We ran GGA-PBEsol on Sc14Sn4B18N3 (space group P-3m1) and found that its average volume per atom is 12.0 A^3/atom.

When monoclinic Li2Ca2ZnGeAs4 (space group C2/m) is calculated with r²SCAN, the average volume per atom is 21.1 A^3/atom.

When Ta3Ru8Al3Sn2 (space group Pm-3m) is calculated with r²SCAN+rVV10, the average volume per atom is 14.8 A^3/atom.

When rhombohedral LaAc3Fe2Ga2O12 (space group R32) is calculated with r²SCAN, the average volume per atom is 12.4 A^3/atom.